DFT results

- SnCa4Se5 [C2/m]: r2SCAN+rVV10 shifted to the HSE06 gap n∞ 2.53, ε_inf 6.39, n(589 nm) 2.72, Δn(λ → ∞) 0.015, birefringence at 589 nm 0.030, direct absorption onset at α = 1 μm⁻¹ 2.95 eV
- RuC4O4I2 [C2/c]: hybrid DFT (HSE06) theoretical electronic band gap 3.35 eV
- In5Pt2Sr [Immm]: DFT (r2SCAN) resistivity–mean free path product along the worst axis 28.1 ×10⁻¹⁶ Ω m²
- ZnCoTi [Cmcm]: DFT (r2SCAN) E_form -0.24 eV/atom
- Al4PtB [I41/amd]: DFT (r2SCAN) N_5d(EF) of Pt in states/(eV·Pt atom) 0.14, N_3p(EF) of Al in states/(eV·Al atom) 0.28, N_2p(EF) of B in states/(eV·B atom) 0.24
- Pu3LiK4O8 [R-3m]: hybrid DFT (HSE06) theoretical electronic band gap 0.60 eV
- Cu2ThKP2 [P-3m1]: DFT (r2SCAN) Drude plasma frequency 2.53 eV, RMS Fermi velocity 3.73 ×10⁵ m/s, ρλ 30.2 ×10⁻¹⁶ Ω m², minimum plasma frequency 0.71 eV, highest plasma frequency ωp in any direction 3.06 eV, electrical resistivity times electron mean free path (ρ·λ) for transport along the best axis 20.9 ×10⁻¹⁶ Ω m²
- HfMg6O8 [Fm-3m]: DFT (r2SCAN) 5d orbital population per Hf atom (occupied states) 1.9, occupied Hf 5d band centre relative to the VBM -3.31 eV, 2p orbital population per O atom (occupied states) 5.4, occupied O 2p band centre relative to the VBM -1.92 eV
- Ru2Y3 [P63/m]: DFT (r2SCAN) 4d orbital population per Y atom (occupied states) 1.9, occupied Y 4d band center relative to the Fermi level -1.84 eV, 4d orbital population per Ru atom (occupied states) 7.5, occupied Ru 4d band center relative to the Fermi level -1.98 eV
- lutetium orthoniobate [P2/c]: DFT (r2SCAN) modulus of rigidity 68.4 GPa, modulus of elasticity 180 GPa, Poisson coefficient 0.32, D_calc 7.80 g/cm^3, bulk modulus −V(∂P/∂V) 159 GPa, A^U 0.48
- La2TeS2 [Immm]: r2SCAN+rVV10 me* along a 0.40 m₀, effective mass of electrons along the crystallographic c axis 1.1 m₀, b-axis electron effective mass 2.2 m₀
- SnRb2I2Br4 [I4/m]: r2SCAN+rVV10 shifted to the HSE06 gap theoretical onset energy in excess of the band gap Eg 0.43 eV, direct absorption onset at α = 10 μm⁻¹ 2.99 eV, α_direct at λ = 589 nm 0.075 per μm, η_max of an ideal 0.5 μm thick solar cell (direct transitions only) 13.1 %
- Sn4AuMg3Ba2 [P-4m2]: DFT (r2SCAN) theoretical SOC-corrected band gap 0.00 eV
- LaYFe2Ge4 [Pm]: DFT (r2SCAN) elastic modulus c11 161 GPa, elastic modulus c12 54.6 GPa, elastic modulus c13 50.9 GPa, elastic modulus c22 138 GPa, elastic modulus c23 65.1 GPa, elastic modulus c33 156 GPa
- Ag15Ca2Sr2 [R-3m]: DFT (r2SCAN) imaginary dielectric function ε2 (interband only) at 3 eV 3.1, imaginary dielectric function ε2 (interband only) at 5 eV 4.0
- Ba2ScO3F [P4/nmm]: hybrid DFT (HSE06) theoretical electronic band gap 4.99 eV
- CaMnO3 [R-3]: r2SCAN+U separation of the two highest valence bands in the VBM spin channel 0.23 eV
- RuCoLa2 [P21/m]: DFT (r2SCAN) mean combined spin moment of each Co atom and the polarization it induces 1.38 μ_B
- Ca3OSe2 [C2/c]: hybrid DFT (HSE06) theoretical electronic band gap 3.83 eV
- CdAgK2Br6 [P21/c]: r2SCAN+rVV10 E_form -1.18 eV/atom
- ZnCaGe2O6 [C2/c]: DFT (r2SCAN) average Bader volume per Ca atom 11.7 Å^3, average Bader volume per Zn atom 11.6 Å^3, average Bader volume per Ge atom 7.9 Å^3, average Bader volume per O atom 15.7 Å^3
- PbBa3F8 [I4/mmm]: DFT (r2SCAN) average Bader volume per Ba atom 24.1 Å^3, average Bader volume per Pb atom 21.6 Å^3, average Bader volume per F atom 16.2 Å^3
- CsNiIrBr6 [P312]: r2SCAN+U+rVV10 magnetisation μ0M 0.078 T
- Ca3Na2Si3O10 [C2/c]: DFT (r2SCAN) elastic modulus c11 123 GPa, elastic modulus c12 53.8 GPa, elastic modulus c13 65.4 GPa, elastic modulus c22 148 GPa, elastic modulus c23 57.3 GPa, elastic modulus c33 143 GPa